Fe2YGeP in No. 107, (1 0 0) slab, film thickness 5.8 Å; DFT-PBEsol (remark: doubtful); average nearest-neighbor distance 2.346 Å; z_max − z_min of the slab's atomic positions 4.249 Å; separation of the closest pair of atoms 2.108 Å